Computed values

Compound & Case & Functional & Remark & O 1s binding energy shift in the initial-state approximation, relative to the O mean in the pristine film [eV] & Defect-induced initial-state shift in the O 1s binding energy of the same atom [eV] \\
\hline
a-InGaZnO (In:Ga:Zn = 1:3:2) & O atom (bonded to 2 Ga and 1 Zn; to 2 Ga and 2 Zn without the defect; 3.20 Å from the defect) at an O vacancy holding one H (charge -1; as H on metal; the missing O was bonded to 1 Ga and 3 Zn; nearest metals Ga at 1.6 Å, Zn at 1.6 Å, Ga at 2.0 Å, Ga at 3.2 Å and Ga at 3.3 Å) & r2SCAN meta-GGA & not checked against measurements; a learned potential made the glass; it may ionize in a larger cell; metals trap two of the electrons, and in HSE06 such forms are almost never as stable as charge +1; without the cell's charged background, about 0.2 eV higher per unit of positive charge; with the core hole its sign may differ & 0.10 & 0.05 \\
low-density a-InGaZnO$_{4}$ model with ρ = 5.24 g·cm⁻³ & O atom (bonded to 2 In and 2 Ga; 3.19 Å from the defect) at an O vacancy (charge +2; the missing O was bonded to 2 In and 2 Zn; nearest metals Zn at 2.3 Å, Zn at 3.1 Å, In at 3.1 Å and In at 3.2 Å) & r2SCAN meta-GGA & not checked against measurements; a learned potential made the glass; without the cell's charged background, about 0.2 eV higher per unit of positive charge; with the core hole its sign may differ & 1.06 & -0.05 \\